Nd-substituted CaTiO$_{3}$ perovskite (2 Nd replacing Ca, 1 Ca vacancy, 8-f.u. cell) (Pmm2 symmetry, lowest in energy of the configurations tested, relaxed at zero stress) was studied in HSE06 on r2SCAN+rVV10 geometries (remark: not checked against measurements; 4f levels left out), where its calculated band gap equals 4.03 eV. An O atom (bonded to 1 In and 2 Ga; 2.85 Å from the defect) at interstitial H (charge -1; as a hydroxyl; nearest metals Ga at 2.4 Å, Zn at 2.5 Å, Ga at 2.8 Å, In at 2.8 Å and Zn at 3.0 Å) in non-crystalline In–Ga–Zn oxide with [In]:[Ga]:[Zn] = 1:4:1 was studied in r2SCAN (remark: such values missed their lab check; a learned potential made the glass; metals trap two of the electrons, and in HSE06 such forms are almost never as stable as charge +1), where its ¹⁷O quadrupolar coupling constant C_Q equals 5.68 MHz and its EFG tensor asymmetry equals 0.40. Within one-shot HSE06 on r2SCAN+rVV10 orbitals and geometries, an M-phase (P21/c) HfO$_{2}$ (001) film with 6 layers of metal ions and vacuum on both sides (unpassivated slab, 2×1 in-plane supercell, 1 Ce in place of Hf per 53 Å², dopants in the second cation plane) (remark: the same calculation in r2SCAN+rVV10 missed its lab check) is found to have an E$_{seg}$ of Ce from mid-film, negative = favorable of -0.113 eV per Ce. An O atom (bonded to 3 Ga; 3.88 Å from the defect) at interstitial H (charge -1; as H on metal; nearest metals Zn at 1.8 Å, In at 2.0 Å, Zn at 2.6 Å, Ga at 2.8 Å and Ga at 2.9 Å) in non-crystalline In–Ga–Zn oxide with [In]:[Ga]:[Zn] = 1:3:2 was studied in HSE06 on r2SCAN geometries (remark: such values missed their lab check; a learned potential made the glass; usually not the lowest form at this charge), where its ¹⁷O quadrupolar coupling constant C_Q equals 5.14 MHz.